## chi-WCo$_{3}$, -1.5% biaxial strain in the (10-10) plane
BEEF-vdW results
remark: doubtful
E$_{strain}$: 9.341 meV atom⁻¹
average in-plane stress (tensile positive): -8.466 GPa

## KScTe$_{2}$ (R-3m)
WC results
calculated lowest direct bandgap: 1.269 eV

## Ga$_{2}$NP (P3m1), on the lattice of Ga2NAs
DFT (PBEsol) results
lowest zone-centre optic mode frequency (negative when imaginary): 69.75 cm-1

## LiYPdPb (F-43m)
BEEF-vdW results
formation energy per atom: -0.60 eV/atom

## Zr$_{2}$VC (P-6m2), on the lattice of Zr2TiC
DFT (r2SCAN) results
calculated electronic band gap: 0.00 eV

## Hg$_{4}$ZnSe$_{2}$Te$_{3}$ (Imm2), +4.5% shear strain between [001] and [010]
DFT (PBEsol) results
remark: without LO-TO splitting
top zone-centre optical mode: 181 cm-1

## cubic ZrO2 (Fm-3m)
DFT (r2SCAN) results
remark: without LO-TO splitting
top zone-centre optical mode: 574 cm-1
experimental value: ZrO2 (monoclinic, P21/c): highest zone-centre phonon 757 cm⁻¹ (highest Raman-active mode, Raman spectroscopy)

## RbCsHgTe (F-43m)
r2SCAN+D3(BJ) results
atomic volume: 41.6 A^3/atom

## Zr$_{3}$IrRhNiAl$_{3}$ (P-6)
PET-OMat-S (machine-learned potential) results
polycrystalline shear modulus in the Voigt-Reuss-Hill approximation: 50.88 GPa
Hill Young's modulus E$_{H}$: 136.5 GPa
c$_{11}$: 208.2 GPa
c$_{12}$: 90.41 GPa
c$_{13}$: 132.9 GPa
c$_{33}$: 161.9 GPa

## Ni3Si2 (R-3m)
MACE-MPA-0 (machine-learned potential) results
remark: without LO-TO splitting
top zone-centre optical mode: 421 cm-1

## LiCa$_{4}$B$_{3}$N$_{6}$ (Im-3m)
DFT (PBEsol) results
remark: without LO-TO splitting
top zone-centre optical mode: 1734 cm-1

## CrAlS$_{3}$ (Cmc2$_{1}$), on the lattice of CrAlSe3
hybrid DFT (HSE06) results
largest atomic spin magnetic moment: 3.082 Bohr magnetons

## Hg$_{4}$Se$_{3}$Te (R-3m)
DFT (r2SCAN) results
atomic volume: 24.7 A^3/atom

## Al$_{2}$TaC$_{3}$ (P-3m1)
DFT (r2SCAN) results
formation energy per atom: -0.04 eV/atom

## Rb$_{2}$AgNbO$_{4}$ (I-4)
DFT (r2SCAN) results
conduction-band effective mass: 0.70 m_e

## NaAgLiRhH6 (F-43m)
hybrid DFT (HSE06) results
calculated electronic band gap: 3.68 eV